[DFT-r2SCAN] La2ZrPt3Si4 (P-4m2): density of states at the Fermi level with spin-orbit coupling = 0.38 per eV per atom, spin-orbit-corrected cohesive energy E_coh = 5.85 eV/atom